Calculated properties

Q: What does transition-state theory on optB88-vdW//r2SCAN+rVV10 give for the reaction SiMe3(OMe) → C4H11OSi* + H* (by C-H scission; SiMe3(OMe) = methoxytrimethylsilane) on clean (110) facet of W (1.13 nm² slab cell, gas phase at 10 Pa) (remark: r2SCAN+rVV10 missed its lab check on sticking probabilities)?
A: The kB T² d ln k/dT for the reaction from the adsorbed state at 250 °C is 0.32 eV, the log10[k(250 °C)/s⁻¹] for the adsorbed precursor state reacting is 9.4, the decadic logarithm of the reverse reaction rate constant, k in s⁻¹, at 250 °C is 0.6 and the log10 of the probability of reaction per gas-surface collision at 250 °C is -1.0.

Task: estimate the one-shot HSE06 on r2SCAN+rVV10 orbitals and geometries result for an M-phase (P21/c) ZrO2 (001) film with 4 layers of metal ions and vacuum on both sides (with 2 adsorbed H2O per face in a 27 Å² surface unit cell) (remark: not checked against measurements; sensitive to the arrangement of H).
Answer: shift in bulk-based ionization potential from the bare-slab value (averaged over both surfaces) -1.26 eV

Task: estimate the r2SCAN ΔSCF result for an In atom (neighbours O at 2.12, 2.13, 2.18, 2.22 and 2.28 Å; H at 1.95 Å; nearest metal Ga at 2.95 Å; 1.95 Å from the defect) at an O vacancy holding two H (charge 0; as two H on metals; the missing O was bonded to 4 In; nearest metals In at 2.1 Å, In at 2.2 Å, In at 2.6 Å, In at 2.6 Å and In at 3.5 Å) in amorphous In-Ga oxide (In:Ga = 2:1) (remark: not checked against measurements; a learned potential made the glass).
Answer: ΔBE(In 3d) relative to the In mean in the defect-free film 0.18 eV

Q: What does rev-vdW-DF2 give for a bilayer of WSSe (Se-W-S from the bottom) on WSe2 midway between AbA BcB and AbA CaC stacking (sites lettered from the bottom, anions in capitals, strained to a common lattice) (remark: not checked against measurements; sensitive to the choice of valence shells)?
A: The total energy relative to the AbA BcB configuration is 15.24 meV per unit cell and the interlayer separation measured between the facing planes of atoms is 3.325 angstrom.

Q: What does rev-vdW-DF2 give for the reaction Co(EtCp)2(g) → Co(s) + 5/3 cyclo[C(CHCH3)CHCHCHCH](g) + 7/6 C2H4(g) (remark: this method missed its lab check, putting depositions too far uphill)?
A: The reaction energy (electronic) is 2.01 eV, the reaction free energy ΔG(T = 200 °C, pi = 1 bar for each gas) is 0.34 eV, the reaction free energy ΔG(T = 300 °C, pi = 1 bar for each gas) is 0.02 eV and the reaction free energy ΔG(T = 400 °C, pi = 1 bar for each gas) is -0.29 eV.

Task: estimate the rev-vdW-DF2 result for 2L MoS2 (R-type, AbA BcB → AbA CaC sliding) (with +1% biaxial strain applied, stacking notation starts at the bottom, capitals mark anions) (remark: not checked against measurements).
Answer: lattice parameter fixed to that of the isolated monolayer at the same strain 3.195 angstrom, change in the potential step ΔV = V(vacuum above) − V(vacuum below) 133.5 mV, switchable 2D polarisation (half the magnitude of the change in vertical dipole per unit area) 0.591 pC/m, monolayer 2D elastic constant C11 128.1 N/m and monolayer 2D elastic constant C12 30.4 N/m

Q: What does ωB97M-V//ωB97X-D3(BJ) give for the gas-phase dissociative ionization e⁻ + SiMe3(SH) → SiMe2(SH) + CH3⁺ + 2 e⁻ (remark: not checked against measurements)?
A: The minimum energy thermochemically required for the reaction at 0 K is 13.68 eV.

Q: What does HISS give for Rh on Hf's site in monoclinic HfO2 [P21/c] (net spin 1 μB at charge -2 and 0 μB at charge -3, in a metastable form at charge -2) (remark: such barriers missed their lab check, and real ones can be far lower)?
A: The classical barrier to electron trapping by the defect in charge state -2, from configuration-coordinate curves is 0.10 eV and the Marcus electron-capture barrier, q = -2 is 0.08 eV.

Task: estimate the LAK on r2SCAN geometries result for a Zn atom (neighbours O at 1.93, 1.95, 1.97 and 2.16 Å; nearest metal Zn at 2.98 Å; 2.23 Å from the defect) at interstitial H (charge +1; as a hydroxyl; nearest metals Zn at 2.2 Å, Zn at 2.3 Å, In at 2.7 Å, In at 2.8 Å and Zn at 2.9 Å) in amorphous oxide of In and Zn in the atomic ratio 1:3 (remark: such values missed their lab check; a learned potential made the glass).
Answer: ⁶⁷Zn NMR quadrupolar coupling parameter C_Q 24.8 MHz and quadrupole asymmetry parameter η 0.53

Q: What does HSE give for a substitutional manganese atom (MnSi) in silicon-I (charge -2, spin 5/2, about Td symmetry, nucleus: Si with 4 Si at 2.35 to 2.36 Å, 7.71 Å from the atom with the most spin, mean of 12 alike) (remark: the isotropic part lacks core polarization)?
A: The ²⁹Si A-tensor principal component of least magnitude is -0.41 MHz, the ²⁹Si principal hyperfine coupling constant (intermediate in magnitude) is -0.45 MHz and the ²⁹Si HF tensor principal value Aii (largest in magnitude) is -0.74 MHz.

Task: estimate the ωB97M-V/SMD//B3LYP-D4 with no outer waters result for [Cu(C2H6O2)(H2O)5]2+ in water (octahedral, doublet, ligand bound by 1 alcohol OH, protonated at alcohol O and coordinated alcohol O; ligand, in any protonation state: ethylene glycol).
Answer: q_IAO(Cu) 1.47 e, intrinsic atomic orbital charge on the ethylene glycol ligand 0.18 e, average H2O ligand charge (IAO) 0.07 e, highest IAO charge on any H atom 0.442 e and spin population ρs(Cu) 0.80

Q: What does B3LYP-D4/C-PCM with no outer waters give for aqueous [VO(O2)2(OH)]²⁻ (roughly pentagonal pyramidal, singlet, ligand bound by 4 O; ligand, in any protonation state: peroxide)?
A: The highest ν_harm is 3799 1/cm.

Q: What does HSE06 on r2SCAN geometries give for an O atom (bonded to 3 In at 2.07 to 2.14 Å) in amorphous In-Ga-Zn oxide (In:Ga:Zn = 4:1:1) (defect-free, quenched sample 3) (remark: such values missed their lab check; a learned potential made the glass)?
A: The C_Q(¹⁷O) is 2.90 MHz.

Task: estimate the r2SCAN+rVV10 result for the reaction C4H9S* → C4H9* + S* at a full inhibitor layer of butanethiol (bound by BuSH → C4H9S* + ½ H2; 6.1 per nm²) on clean (111) facet of Cu (supercell area of 1.48 nm²) (remark: this method missed its lab check on layers' densities and losses).
Answer: Ea 1.55 eV

Q: What does ωB97M-V/C-PCM//B3LYP-D4 give for the aqueous cleavage of the Zn-O bond of Zn(OH)(H2O)2-OIn(OH)2(H2O) (a cluster model of an oxide of In, Ga, Zn or Sn, such as IGZO or ITO) by HF with H3O⁺ (extra explicit H2O: 3, etchant: 1 mol/L, preassociated, pathway: metal binds incoming ligand first) (remark: this method missed its lab check; the change with temperature is unreliable; the metal has fewer neighbors than in many solids, so may react far more easily than its film; the metal may hold too few waters; ωB97M-V's barriers on metals are below measured ones; forms with a further bridge, which can be much lower, were left out)?
A: The common logarithm of the transition-state theory (TST) rate per bond per second with 1 molar pre-associated etchant at 80 °C is 5.4.

Task: estimate the GGA-PBEsol result for cubic boron arsenide [F-43m].
Answer: on-site IFC of B (isotropic) 16.6 eV/Å²